DFT results

DFT-PBE run on SnTi3 (Fm-3m, no. 225) finished: N(E) within ~0.2 eV of EF = 0.857 states/eV per atom, avg. Fermi velocity vF = 2.155 10⁵ m/s, degree of spin polarisation around EF = -31.38 %, largest on-site spin moment = 1.347 μ_B
revPBE run on VCu3KS4 (P-43m, no. 215) finished: N(E) within ~0.2 eV of EF = 0.468 states/eV per atom, degree of spin polarisation around EF = 100 %, largest on-site spin moment = 0.998 μ_B
DFT (LDA) run on Ag3Sb (Pmmn, no. 59), (010) biaxial strain, ε = +2% finished: N(E) within ~0.2 eV of EF = 0.234 states/eV per atom
DFT (r2SCAN) run on Ti3TaSi4 (Pmmm, no. 47) finished: N(E) within ~0.2 eV of EF = 0.556 states/eV per atom
WC run on ZnMgGeSb2 (P-6m2, no. 187), under an applied pressure of 0.5 GPa finished: N(E) within ~0.2 eV of EF = 0.360 states/eV per atom
DFT-PBEsol run on SiIn (I-4m2, no. 119), under an applied pressure of 0.5 GPa finished: N(E) within ~0.2 eV of EF = 0.472 states/eV per atom, avg. Fermi velocity vF = 10.44 10⁵ m/s
DFT-PBEsol run on Zr3N2 (R-3c, no. 167), (10-10) biaxial strain, ε = -1% finished: N(E) within ~0.2 eV of EF = 0.407 states/eV per atom, energy difference ΔE with respect to the unstrained lattice = 3.972 meV atom⁻¹, mean biaxial stress (tension positive) = -4.349 GPa
r2SCAN+rVV10 run on FeSe (iron(II) selenide) (Fm-3m, no. 225) (remark: not the ground state) finished: N(E) within ~0.2 eV of EF = 1.520 states/eV per atom, avg. Fermi velocity vF = 1.951 10⁵ m/s, degree of spin polarisation around EF = -76.97 %, largest on-site spin moment = 3.557 μ_B
PW91 run on TaNbCN (P3m1) finished: N(E) within ~0.2 eV of EF = 0.412 states/eV per atom, avg. Fermi velocity vF = 4.430 10⁵ m/s
DFT-PBEsol run on TiMoN (I41md), +1.6% biaxial strain in the (001) plane finished: N(E) within ~0.2 eV of EF = 0.828 states/eV per atom
vdW-DF-C09 run on Cd4SSe3 (P4/mmm, no. 123) (remark: doubtful) finished: N(E) within ~0.2 eV of EF = 0.118 states/eV per atom
WC run on L12 Ir3Ta, biaxially strained by +2.25% in the (001) plane, cell otherwise fixed finished: N(E) within ~0.2 eV of EF = 0.398 states/eV per atom, avg. Fermi velocity vF = 5.733 10⁵ m/s
DFT-PBEsol run on B27 titanium monosilicide, (010) biaxial strain, ε = -1.5% finished: N(E) within ~0.2 eV of EF = 0.271 states/eV per atom, energy difference ΔE with respect to the unstrained lattice = 6.543 meV atom⁻¹, mean biaxial stress (tension positive) = -4.779 GPa
DFT-PBE run on Y2MnFeO6 (P-6m2) (remark: not the ground state) finished: N(E) within ~0.2 eV of EF = 0.278 states/eV per atom, degree of spin polarisation around EF = 40.29 %, largest on-site spin moment = 3.243 μ_B
DFT-PBE run on MgHgPtGd (F-43m, no. 216), under an applied pressure of 3 GPa finished: N(E) within ~0.2 eV of EF = 0.598 states/eV per atom, degree of spin polarisation around EF = -4.52 %, largest on-site spin moment = 6.964 μ_B
DFT-PBEsol run on HfZr2Se6 (P-3m1, no. 164) (remark: doubtful) finished: N(E) within ~0.2 eV of EF = 0.406 states/eV per atom
DFT (LDA) run on Ni2GeSi (P2_1, no. 4), biaxially strained by +2.4% in the (001) plane, cell otherwise fixed finished: N(E) within ~0.2 eV of EF = 0.395 states/eV per atom
DFT (LDA) run on PbSi3C3Sn (P3m1) (remark: doubtful: the k-mesh, or the interpolation on it, may be too coarse) finished: N(E) within ~0.2 eV of EF = 0.220 states/eV per atom
PBE+SOC run on InZr2S3 (P-3m1, no. 164) finished: N(E) within ~0.2 eV of EF = 0.479 states/eV per atom
r2SCAN+rVV10 run on LaGe (lanthanum monogermanide) (Pnma, no. 62), at the lattice parameters of LaSi finished: N(E) within ~0.2 eV of EF = 0.736 states/eV per atom
RPBE run on Al2In2NAs3 (Pm, no. 6) finished: N(E) within ~0.2 eV of EF = 0.083 states/eV per atom
PBE+D3(BJ) run on PbMgLi4O4 (C2/m, no. 12) finished: N(E) within ~0.2 eV of EF = 0.126 states/eV per atom
DFT-PBEsol run on Al2NiRu (P2_1, no. 4) finished: N(E) within ~0.2 eV of EF = 0.476 states/eV per atom
LDA (VWN) run on SnSeTe (P3m1), on the lattice of PtSeTe finished: N(E) within ~0.2 eV of EF = 0.380 states/eV per atom